Simulation summary

We ran PBEsol on Ca₂SiTe₂Se₂ (No. 65) and found that its shear modulus (Hill average) is 19.11 GPa, its Young's modulus (Hill average) is 48.06 GPa, its Poisson's ratio (Hill average) is 0.257, its longitudinal speed of sound in a polycrystal is 3.764 km/s, its transverse speed of sound in a polycrystal is 2.152 km/s and its elastic Debye temperature is 229.2 K.
We ran PET-OMat-S+D3(BJ) (machine-learned potential) on GaAl2PSb2 (Imm2) and found that its shear modulus (Hill average) is 33.52 GPa, its Young's modulus (Hill average) is 84.97 GPa, its Poisson's ratio (Hill average) is 0.267, its longitudinal speed of sound in a polycrystal is 4.972 km/s, its transverse speed of sound in a polycrystal is 2.801 km/s and its elastic Debye temperature is 314.0 K.
We ran PET-OMat-S (machine-learned potential) on ZrTiAg (No. 129) and found that its shear modulus (Hill average) is 32.49 GPa, its Young's modulus (Hill average) is 87.81 GPa, its elastic constant C11 is 114.9 GPa, its elastic constant C12 is 96.80 GPa, its elastic constant C13 is 77.58 GPa and its elastic constant C33 is 153.8 GPa.
We ran Stillinger-Weber (force field) on CdHgZn₂Te₄ (No. 8) and found that its shear modulus (Hill average) is 18.60 GPa, its Young's modulus (Hill average) is 49.39 GPa, its Poisson's ratio (Hill average) is 0.328, its longitudinal speed of sound in a polycrystal is 3.371 km/s, its transverse speed of sound in a polycrystal is 1.706 km/s and its elastic Debye temperature is 181.2 K.
When Y₃RhPd₂InSn₂ (No. 38) is calculated with SevenNet-0 (machine-learned potential) (remark: doubtful: it relaxed to a cell whose proportions differ from the given one's by over 8%), the shear modulus (Hill average) is 14.01 GPa, the Young's modulus (Hill average) is 39.99 GPa, the Poisson's ratio (Hill average) is 0.427, the longitudinal speed of sound in a polycrystal is 3.750 km/s, the transverse speed of sound in a polycrystal is 1.338 km/s and the elastic Debye temperature is 161.4 K.
When Cs₂Rh₂SeS₃ (No. 8) is calculated with MACE-MPA-0 (machine-learned potential), the shear modulus (Hill average) is 29.53 GPa, the Young's modulus (Hill average) is 76.17 GPa, the highest zone-centre vibration of the computed cell is 297.2 cm⁻¹, the energy of mixing from CsRhSe2 and CsRhS2 in the R-3m structure is 6.296 meV/atom, the Poisson's ratio (Hill average) is 0.290 and the longitudinal speed of sound in a polycrystal is 4.208 km/s.
When Ta₂VMn₂Co (No. 63) is calculated with SevenNet-0 (machine-learned potential), the shear modulus (Hill average) is 35.01 GPa, the Young's modulus (Hill average) is 99.01 GPa, the highest zone-centre vibration of the computed cell is 278.3 cm⁻¹, the energy of mixing from Ta2VMn3 and Ta2VCo3 in the P63/mmc structure is 14.34 meV/atom, the Poisson's ratio (Hill average) is 0.414 and the longitudinal speed of sound in a polycrystal is 4.483 km/s.
We ran MACE-MPA-0 (machine-learned potential) on Cr₂Pd₂C (No. 166) and found that its shear modulus (Hill average) is 67.71 GPa, its Young's modulus (Hill average) is 178.2 GPa, its elastic constant C11 is 243.4 GPa, its elastic constant C12 is 97.88 GPa, its elastic constant C13 is 113.5 GPa and its elastic constant C33 is 342.2 GPa.
We ran PET-OMat-S (machine-learned potential) on Zr₂Co₃Si₄ (No. 64) (remark: doubtful: the cell is unstable against strain in DFT) and found that its shear modulus (Hill average) is 93.75 GPa, its Young's modulus (Hill average) is 239.5 GPa, its Poisson's ratio (Hill average) is 0.277, its longitudinal speed of sound in a polycrystal is 6.875 km/s, its transverse speed of sound in a polycrystal is 3.817 km/s and its elastic Debye temperature is 531.3 K.
When BaMgAu2 (R-3m) is calculated with MACE-MPA-0 (machine-learned potential), the shear modulus (Hill average) is 18.82 GPa, the Young's modulus (Hill average) is 48.37 GPa, the elastic constant C11 is 70.83 GPa, the elastic constant C12 is 30.51 GPa, the elastic constant C13 is 21.90 GPa and the elastic constant C33 is 53.03 GPa.
When TaNbPt₂Si₂ (No. 31) is calculated with PET-OMat-S (machine-learned potential), the shear modulus (Hill average) is 86.25 GPa, the Young's modulus (Hill average) is 228.3 GPa, the highest zone-centre vibration of the computed cell is 417.2 cm⁻¹, the energy of mixing from NbPtSi and TaPtSi in the Pnma structure is -2.528 meV/atom, the Poisson's ratio (Hill average) is 0.324 and the longitudinal speed of sound in a polycrystal is 5.049 km/s.
When CoPt₂Pd (No. 166) is calculated with PET-OMat-S (machine-learned potential), the shear modulus (Hill average) is 74.07 GPa, the Young's modulus (Hill average) is 197.6 GPa, the elastic constant C11 is 335.7 GPa, the elastic constant C12 is 150.4 GPa, the elastic constant C13 is 123.5 GPa and the elastic constant C33 is 319.6 GPa.
We ran rVV10 on SnZnTe₂ (No. 186) and found that its shear modulus (Hill average) is 10.39 GPa, its Young's modulus (Hill average) is 27.27 GPa, its elastic constant C11 is 53.13 GPa, its elastic constant C12 is 19.75 GPa and its elastic constant C13 is 10.81 GPa.
When Sc₄Al₃N₇ (No. 160) is calculated with PBEsol, the shear modulus (Hill average) is 162.5 GPa, the Young's modulus (Hill average) is 394.2 GPa, the elastic constant C11 is 460.5 GPa and the elastic constant C12 is 126.9 GPa.
When MoNiB₂ (No. 11) is calculated with MACE-MPA-0 (machine-learned potential), the shear modulus (Hill average) is 112.2 GPa, the Young's modulus (Hill average) is 300.5 GPa, the Poisson's ratio (Hill average) is 0.339, the longitudinal speed of sound in a polycrystal is 7.624 km/s, the transverse speed of sound in a polycrystal is 3.764 km/s and the elastic Debye temperature is 599.5 K.
When Nb2TeS2 (Cm) is calculated with MACE-MPA-0 (machine-learned potential) (remark: doubtful: it relaxed to a cell whose proportions differ from the given one's by over 8%), the shear modulus (Hill average) is 15.98 GPa, the Young's modulus (Hill average) is 40.06 GPa, the highest zone-centre vibration of the computed cell is 341.7 cm⁻¹, the energy of mixing from Nb2Te3 and Nb2S3 in the C2/m structure is 46.89 meV/atom, the Poisson's ratio (Hill average) is 0.254 and the longitudinal speed of sound in a polycrystal is 3.001 km/s.
When WS₃ (No. 221) is calculated with PET-OMAD-S (machine-learned potential), the shear modulus (Hill average) is 38.51 GPa, the Young's modulus (Hill average) is 102.4 GPa, the elastic constant C11 is 226.1 GPa, the elastic constant C12 is 37.02 GPa, the elastic constant C44 is 18.94 GPa and the Poisson's ratio (Hill average) is 0.329.
We ran MACE-MPA-0 (machine-learned potential) on Pt₂PdNi₅ (No. 160) and found that its shear modulus (Hill average) is 86.38 GPa, its Young's modulus (Hill average) is 227.9 GPa, its elastic constant C11 is 351.9 GPa, its elastic constant C12 is 159.9 GPa, its elastic constant C13 is 134.0 GPa and its elastic constant C33 is 334.9 GPa.
When YMoN3 (P21/m) is calculated with PET-OMat-S (machine-learned potential), the shear modulus (Hill average) is 46.28 GPa, the Young's modulus (Hill average) is 122.8 GPa, the Poisson's ratio (Hill average) is 0.327, the longitudinal speed of sound in a polycrystal is 6.094 km/s, the transverse speed of sound in a polycrystal is 3.090 km/s and the elastic Debye temperature is 413.2 K.
When NaMg₂AlSe₂S₂ (No. 42) is calculated with MACE-MPA-0 (machine-learned potential), the shear modulus (Hill average) is 14.07 GPa, the Young's modulus (Hill average) is 37.87 GPa, the highest zone-centre vibration of the computed cell is 405.2 cm⁻¹, the energy of mixing from NaMg2AlS4 and NaMg2AlSe4 in the I-42m structure is 10.53 meV/atom, the Poisson's ratio (Hill average) is 0.346 and the longitudinal speed of sound in a polycrystal is 4.743 km/s.
When YTi₂Co₃ (No. 123) is calculated with MACE-MPA-0 (machine-learned potential), the shear modulus (Hill average) is 46.24 GPa, the Young's modulus (Hill average) is 123.5 GPa, the elastic constant C11 is 209.1 GPa, the elastic constant C12 is 91.67 GPa, the elastic constant C13 is 75.27 GPa and the elastic constant C33 is 224.3 GPa.
We ran PET-OMat-S (machine-learned potential) on BaPd₅Au₇ (No. 44) and found that its shear modulus (Hill average) is 29.57 GPa, its Young's modulus (Hill average) is 81.12 GPa and its Poisson's ratio (Hill average) is 0.371.
When TaW₂B₄ (No. 71) is calculated with SevenNet-l3i5 (machine-learned potential), the shear modulus (Hill average) is 124.2 GPa, the Young's modulus (Hill average) is 330.9 GPa, the Poisson's ratio (Hill average) is 0.332, the longitudinal speed of sound in a polycrystal is 5.904 km/s, the transverse speed of sound in a polycrystal is 2.962 km/s and the elastic Debye temperature is 460.4 K.
We ran PET-OMAD-S (machine-learned potential) on Rh₅Pt₃ (No. 123) and found that its shear modulus (Hill average) is 139.9 GPa, its Young's modulus (Hill average) is 361.7 GPa, its elastic constant C11 is 496.8 GPa, its elastic constant C12 is 161.4 GPa, its elastic constant C13 is 216.4 GPa and its elastic constant C33 is 429.3 GPa.
We ran MACE-MPA-0 (machine-learned potential) on Ba₂SrO₃ (No. 71) and found that its shear modulus (Hill average) is 39.37 GPa, its Young's modulus (Hill average) is 99.25 GPa and its Poisson's ratio (Hill average) is 0.261.
We ran PBEsol on SrHfO₃ (No. 63) and found that its shear modulus (Hill average) is 15.98 GPa, its Young's modulus (Hill average) is 44.82 GPa, its Poisson's ratio (Hill average) is 0.402, its longitudinal speed of sound in a polycrystal is 4.405 km/s, its transverse speed of sound in a polycrystal is 1.782 km/s and its elastic Debye temperature is 218.7 K. Experimentally, SrHfO3 (orthorhombic perovskite, Pnma) has a shear modulus of 87.9 GPa (ceramic, 298 K, 91% dense, ultrasonic pulse-echo), a Young's modulus of 220 GPa (ceramic, 298 K, 91% dense, ultrasonic pulse-echo), a longitudinal speed of sound of 6118 m/s (ceramic, 298 K, 91% dense, ultrasonic pulse-echo), a transverse speed of sound of 3531 m/s (ceramic, 298 K, 91% dense, ultrasonic pulse-echo) and a Debye temperature of 490 K (ceramic, from elastic constants, 91% dense, ultrasonic pulse-echo).
We ran EAM (force field) on WPt₂Cu (No. 123) and found that its shear modulus (Hill average) is 47.88 GPa, its Young's modulus (Hill average) is 132.4 GPa, its elastic constant C11 is 291.2 GPa, its elastic constant C12 is 104.3 GPa, its elastic constant C13 is 170.7 GPa and its elastic constant C33 is 216.4 GPa.
We ran PET-OMat-S (machine-learned potential) on ZrTiNbN₃ (No. 107) and found that its shear modulus (Hill average) is 111.8 GPa, its Young's modulus (Hill average) is 291.1 GPa, its elastic constant C11 is 436.1 GPa, its elastic constant C12 is 223.1 GPa, its elastic constant C13 is 124.1 GPa and its elastic constant C33 is 412.6 GPa.
We ran SevenNet-l3i5 (machine-learned potential) on La2Au2Al (P4/mbm) (remark: doubtful: it relaxed to a cell whose proportions differ from the given one's by over 8%) and found that its shear modulus (Hill average) is 7.76 GPa, its Young's modulus (Hill average) is 22.32 GPa, its elastic constant C11 is 58.26 GPa, its elastic constant C12 is 56.34 GPa, its elastic constant C13 is 60.23 GPa and its elastic constant C33 is 86.07 GPa.
When ZrPtSSe₃ (No. 6) is calculated with PET-OMAD-S+D3(BJ) (machine-learned potential), the shear modulus (Hill average) is 29.21 GPa, the Young's modulus (Hill average) is 74.26 GPa and the Poisson's ratio (Hill average) is 0.271.
When LaIrAs2 (R-3m) is calculated with PET-OMat-S (machine-learned potential), the shear modulus (Hill average) is 49.82 GPa, the Young's modulus (Hill average) is 130.6 GPa, the elastic constant C11 is 215.0 GPa, the elastic constant C12 is 89.33 GPa, the elastic constant C13 is 84.82 GPa and the elastic constant C33 is 125.8 GPa.
When CoPd2Ni (R3m) is calculated with PET-OMat-S (machine-learned potential), the shear modulus (Hill average) is 72.02 GPa, the Young's modulus (Hill average) is 189.5 GPa, the elastic constant C11 is 284.8 GPa, the elastic constant C12 is 129.1 GPa, the elastic constant C13 is 100.9 GPa and the elastic constant C33 is 306.9 GPa.